DFT-PBEsol gives Hf3W3Al2C4 (P3m1) a density of 12.44 g/cm³, a mean distance to the closest neighbouring atom of 2.272 Å, a lattice constant a of 3.106 Å, a unit-cell parameter c of 19.00 Å and a mean first-shell distance at the Hf site of 2.253 Å.
DFT-HSE06 predicts that HfGe₃O₈ (Pmmm) has a calculated Eg (direct) of 2.775 eV.
SevenNet-l3i5 (machine-learned potential) gives Sn₂GeSi₅ (Pm) a ΔHf of 0.1 eV/atom.
PET-MAD-S 1.6 (machine-learned potential) gives TiSiO4 (Cmmm) (-1.5% biaxial strain in the (001) plane) a cell volume per atom of 9 A^3/atom.
DFT-HSE06 gives SrCaZrTiO₆ (I4̄) (under uniaxial strain of +2% in the [100] direction) a calculated energy gap of 4.5 eV.
DFT-PBE predicts that Bi₃AlO₆ (R3) (+1.5% biaxial strain parallel to (0001)) has a perpendicular strain ε⊥ along the (0001) normal of -1.696 %.
DFT-PBEsol gives YSc₂In₂N₅ (R3̄m) a harmonic mean of the directional hole effective masses of 0.412 m_e.
MS2 predicts that zinc-blende AlAs (F4̄3m) has a total-energy difference E − E_P63/mmc of -289.3 meV/atom.
PBE+D3(BJ) gives Sn3Se4Te2 (P-3m1) (+2% biaxial strain in the (0001) plane) (remark: doubtful: the k-mesh, or the interpolation on it, may be too coarse) an average DOS within approximately ±0.2 eV of the Fermi level of 0.302 states/eV per atom.
DFT-HSE06 predicts that a nanosheet of CdCl₂ has an ionization potential (IP) of 9.0 eV.
LDA (VWN) predicts that CuGeSb₂S₅ (P3m1) (+0.5% biaxial strain parallel to (0001)) has a calculated energy gap of 0.0 eV.
DFT-PBE gives a nanosheet of WTe₂ (remark: without LO-TO splitting) a highest phonon wavenumber at q = 0 (without LO–TO splitting) of 239 cm⁻¹.
PET-OMat-S (machine-learned potential) gives Nb₂Se₈I (I422) a cell volume per atom of 29 A^3/atom.
HSEsol predicts that ZnAlGaSe₄ (I4̄) has a calculated Eg (direct) of 2.875 eV.
DFT-PBEsol gives Fe₃Co₅ (Pmm2) ((010) biaxial strain, ε∥ = +1.6%, ε⊥ = 0) (remark: doubtful) a mean distance to the closest neighbouring atom of 2.419 Å, a minimum first-shell distance around Co of 2.412 Å and a maximum first-shell Co–neighbour separation r_max of 2.492 Å.
DFT-HSE06 gives a nanosheet of Bi₂ScSbTe₆ (remark: doubtful) an electron affinity of 4.5 eV.
DFT-PBE gives Ta₂O₅ (Pmmn) (+0.75% biaxial strain parallel to (100)) a lattice constant a of 3.847 Å, a cell length b of 13.22 Å, a unit-cell parameter c of 3.934 Å, a density of 7.331 g/cm³, a mean distance to the closest neighbouring atom of 1.914 Å and a minimum first-shell distance around O of 1.868 Å. In experiments on unstrained Ta2O5 (orthorhombic), the density is 8 g/cm³.
DFT (LDA) gives Hg2SeS (P-4m2) (-2.4% biaxial strain in the (100) plane) a cell volume per atom of 26 A^3/atom.
SCAN gives hexagonal diamond Si a bulk modulus B0 of 100 GPa. In experiments on Si (Fd-3m), the bulk modulus is 97.9 GPa (diamond anvil XRD).
DFT-PBEsol predicts that CoCuAl₃ (I4mm) has a ΔHf of -0.3 eV/atom.
DFT-PBEsol gives rutile-type MnF₂ a calculated Eg (direct) of 2.135 eV. As measured, MnF2 (P42/mnm) has a band gap of 9.0 eV (rutile).
rev-vdW-DF2 gives H₂MnO₂ (C2/m) (under uniaxial strain of -1% in the [100] direction) a lattice constant a of 5.665 Å, a cell length b of 3.329 Å, a unit-cell parameter c of 4.638 Å, a density of 3.378 g/cm³, a mean distance to the closest neighbouring atom of 1.221 Å and a minimum first-shell distance around H of 0.980 Å. In the lab, unstrained H2MnO2 (pyrochroite, P-3m1) shows a density of 3.3 g/cm³.
PET-MAD-S 1.6 (machine-learned potential) gives InGa2Al3As2P4 (P1) a cell volume per atom of 22 A^3/atom.
DFT-PBEsol gives YSc₂In₃N₆ (C2/m) (under uniaxial strain of +1.6% in the [010] direction) a strain energy per atom of 2.308 meV/atom and a σ_uniaxial (tensile > 0) of 3.786 GPa.